* the gas-phase dissociative electron attachment e⁻ + GeH2I2 → GeHI2 + H⁻: PBE0-D3(BJ)//ωB97X-D3(BJ) (remark: not checked against measurements) thermochemical threshold at 0 K 2.49 eV
* dipolar dissociation (DD) channel e⁻ + CF3CHFCHF2 → H⁻ + [CHF2CFCF3]⁺ + e⁻ (gas phase), parent molecule: 1,1,1,2,3,3-hexafluoropropane: r2SCAN-D4//ωB97X-D3(BJ) (remark: not checked against measurements) thermochemical threshold at 0 K 13.15 eV
* a-InGaZnO4 (low density, 5.53 g/cc), O atom (bonded to 1 Ga and 3 Zn at 1.87 to 2.08 Å), no defects, quench #1: HSE06 on r2SCAN geometries (remark: such values missed their lab check; a learned potential made the glass) ¹⁷O quadrupolar coupling constant C_Q -1.36 MHz
* C–Mo pair (neutral atoms, isolated), lowest state found, referenced to the free atoms: scalar-relativistic ωB97M-V (remark: not checked against measurements) E_int at R = 0.9 Å 57.88 eV, E_int at R = 1 Å 30.53 eV, E_int at R = 1.1 Å 14.68 eV, E_int at R = 1.2 Å 5.458 eV, E_int at R = 1.3 Å 0.139 eV, E_int at R = 1.4 Å -2.809 eV
* gaseous RuBr3, name: ruthenium tribromide: binary-encounter-Bethe (BEB) theory on Hartree-Fock orbitals with an ωB97M-V threshold (remark: not checked against measurements; Hartree-Fock's electronic state may differ from DFT's) k_ion (Maxwellian electrons, kBT = 2 eV) 5.3e-16 m³/s, k_ion (Maxwellian electrons, kBT = 3 eV) 4.2e-15 m³/s, k_ion (Maxwellian electrons, kBT = 5 eV) 2.6e-14 m³/s, k_ion (Maxwellian electrons, kBT = 10 eV) 1.2e-13 m³/s
* gaseous Ru(OH)4⁻, quartet, anion of: tetrahydroxoruthenium: B2GP-PLYP-D3(BJ)//ωB97X-D3(BJ) (remark: the doublet is spin-contaminated, so the true gap may differ much) doublet-state electronic energy with respect to the quartet state 0.66 eV
* isolated W adatom on one Zn layer pseudomorphic with Cu(100): PBEsol (remark: the same calculation in r2SCAN+rVV10 missed its lab check on metal adatoms; the adatom is metastable, as it's lower once it enters or rearranges the surface; functionals disagree on its spin; the added element's arrangement is assumed) ΔE_ads from the free atom (negative = exothermic) -3.657 eV
* amorphous Si3N4 with 4.3 NH2 and 4.3 NH per nm², reaction CH3O3S* + H2 → MeSO3H + H* at a full inhibitor layer of methanesulfonic acid (bound by MeSO3H + NH2* → CH3SO3* + NH3; 3.4 per nm²), 1.16 nm² cell, gas at 10 Pa: transition-state theory on r2SCAN+rVV10 (remark: this method missed its lab check on layers' densities and losses; its edge-sharing tetrahedra may be unusually reactive; one patch of a glass that a learned potential made; the loss may only thin the layer; the slab has a lower form) log10 of the net rate per site in s⁻¹ at 150 °C, ignoring competing reactions -23.1, log10 of the net rate per site in s⁻¹ at 250 °C, ignoring competing reactions -18.3, log10 of the net rate per site in s⁻¹ at 350 °C, ignoring competing reactions -15.1, log10 of the net rate per site in s⁻¹ at 450 °C, ignoring competing reactions -12.7
* W on In's site with added H near the interface of amorphous Al2O3 on bixbyite In2O3(001), 3.7 Å into the bixbyite In2O3 from interface 1: r2SCAN (remark: one site in one model; shallow levels aren't counted; the passivant doesn't stay bonded at the defect) energetically favored charge state for a Fermi energy at the top of the bixbyite In2O3 valence band 4 e, q_stable (EF = E_CBM of bixbyite In2O3) 3 e
* wz-AlN with a cation-site Dy concentration of 16.7%, zero stress, one Al40Dy8N48 special quasirandom structure (SQS): r2SCAN+rVV10 mean basal-plane Born effective charge of Al (⊥ c) 2.59 e, mean Z*∥(Al), parallel to c 2.71 e, mean basal-plane Born effective charge of Dy (⊥ c) 3.11 e, mean Z*∥(Dy), parallel to c 3.35 e, mean basal-plane Born effective charge of N (⊥ c) -2.67 e, mean Z*∥(N), parallel to c -2.81 e
* first transition state in the aqueous cleavage of the Si-O bond of Si(OH)3-OSiH3 (a cluster model of SiO2) by water (helped by acetic acid), 3 further explicit waters, etchant at 1 mol/L, associative path; at this point: Si-O forms: ωB97M-V/SMD//B3LYP-D4 WBI of the Si–O bond to the leaving group 0.68, intrinsic atomic orbital (IAO) charge on the Si center 1.91 e, leaving O atom charge (IAO) -1.03 e, WBI(Si–O, forming) 0.19
* cubic Si in Fd-3m, substitutional Sn on the Si site at the 90° Shockley partial dislocation, Burgers vector 1/6⟨112⟩, line along ⟨110⟩, glide plane (111), core structure: glide set, with the single-period reconstruction, one defect per 15.4 Å of line: HSE06 on r2SCAN geometries (remark: the same calculation in r2SCAN missed its lab check) Eb to the dislocation (q = 0, Eb > 0 attractive) 0.49 eV
* Ir(CH2CHCH2)(CO)3 adsorbed on the Ir (111) facet: r2SCAN+rVV10//rev-vdW-DF2 (remark: the same calculation in rev-vdW-DF2 missed its lab check; a bond is so stretched that an adsorbate may be little more than its pieces; a ligand is bound by another atom than usual; some starts fell apart, so it may be short-lived) adsorption energy E_ads (negative = bound) -4.57 eV, formation energy (reference phases: Ir(s), CH4(g), H2O(g), H2(g)) 6.33 eV
* parallel bilayer of boron phosphide on WS2 in AbA Ab stacking, anion positions in capital letters, lowest plane first, strained to remove the lattice mismatch: r2SCAN+rVV10 (remark: not checked against measurements) energy relative to AbA Bc stacking 44.90 meV per unit cell, interlayer distance between facing atomic planes 3.714 angstrom, electrostatic potential jump from the vacuum below to the vacuum above 56.3 mV
* TiAl3-type TaGa3, at the r2SCAN equilibrium geometry: r2SCAN areal ballistic conductance for transport normal to the (001) plane 0.181 ×10¹⁵ S/m², areal ballistic conductance for transport normal to the (100) plane 0.163 ×10¹⁵ S/m², areal ballistic conductance for transport normal to the (110) plane 0.160 ×10¹⁵ S/m², areal ballistic conductance for transport normal to the (101) plane 0.170 ×10¹⁵ S/m², areal ballistic conductance for transport normal to the (111) plane 0.164 ×10¹⁵ S/m²
* tetragonal (P42/nmc) HfO2 with Y on 6.25% of the cation sites, Ti on 3.12% of the cation sites and compensating vacancies on 1.56% of the O sites, stress-free, one quasi-random Hf29Y2TiO63 cell: PBEsol (remark: not checked against measurements) shortest pseudocubic lattice parameter 5.069 angstrom, length of the middle pseudocubic axis 5.072 angstrom, longest pseudocubic axis 5.135 angstrom